Calculated properties

manganic phosphate [P-1, triclinic]; HSE06 hybrid DFT; calculated band gap: 3.1 eV
Nb4AgGaC2 [P-6m2, hexagonal]; r2SCAN meta-GGA; absorptive part ε_2 of the interband dielectric function averaged from 800 to 2500 nm: 43
Ni14IrPt [Amm2]; r2SCAN meta-GGA; DOS at the Fermi level: 1.05 per eV per atom
aluminium thiophosphate [P2_1/c, monoclinic]; r2SCAN+rVV10; elastic constant C11: 20.2 GPa; elastic constant C12: 14.4 GPa; elastic constant C13: 17.5 GPa; elastic constant C22: 22.8 GPa; elastic constant C23: 13.4 GPa; elastic constant C33: 25.3 GPa
C8H8Cu2N8 [P21/c]; r2SCAN+rVV10 shifted to the HSE06 gap; refractive index at 589 nm in a direction 30° from the a axis: 1.74; refractive index n along [010] at λ = 589 nm: 1.82; refractive index n for 589 nm light polarised at 59° to the c axis: 1.83
La3Pt4In4 [Immm, orthorhombic]; r2SCAN meta-GGA; ε_2^inter(3 eV): 14; ε_2^inter(5 eV): 7.5
Ba2HfIrO6 [Fm-3m, cubic]; r2SCAN meta-GGA; volume per atom: 14 Å³ per atom
LaMg8Ag4 [I4/mmm]; r2SCAN meta-GGA; 400–700 nm absorption cross section per volume of a sphere in water in the small-particle limit: 21 μm²/μm³; 700–1350 nm absorption cross section per volume of a sphere in water in the small-particle limit: 3.9 μm²/μm³
ZnSnGe2O6 [C2/c, monoclinic]; r2SCAN meta-GGA; nearest-neighbour Ge–O distance: 1.73 angstrom; nearest-neighbour Zn–O distance: 1.94 angstrom; nearest-neighbour Sn–O distance: 2.13 angstrom
Zr2CoPt3Si4 [P-4m2, tetragonal]; r2SCAN meta-GGA; plasma energy ħω_p: 2.22 eV; root-mean-square Fermi velocity: 4.57 ×10⁵ m/s; product of electrical resistivity ρ and carrier mean free path λ: 47.9 ×10⁻¹⁶ Ω m²; lowest Drude plasma frequency: 1.46 eV; maximum plasma frequency: 2.51 eV; ρλ product along the best axis: 37.1 ×10⁻¹⁶ Ω m²
Ag2P7 [C2/m, monoclinic]; r2SCAN shifted to the HSE06 gap; RI (long-wavelength limit): 3.24; ε_inf: 10.5; index of refraction at 589 nm: 4.06; optical birefringence (λ → ∞): 0.026; 589 nm birefringence: 0.070; direct absorption edge (α = 1 μm⁻¹): 1.87 eV
NaMgIrH6 [P-43m]; r2SCAN meta-GGA; volume per atom: 9 Å³ per atom
BaAg2NiF6 [P2_1/c, monoclinic]; r2SCAN+U; VBM offset between the two spin channels: 0.03 eV; conduction band edge splitting ΔE_c between spin channels: 0.02 eV
HfZrCN [R3m, rhombohedral]; r2SCAN meta-GGA; B_0: 255 GPa
Cd2As3I [C2/c, monoclinic]; r2SCAN+rVV10 shifted to the HSE06 gap; refractive index n along [010] at λ = 589 nm: 3.67; refractive index at 589 nm normal to the bc plane: 3.80; RI at 589 nm (along c): 4.15
Zr2VPtN [P4/mmm]; r2SCAN meta-GGA; magnetization M: 0.0 μB per atom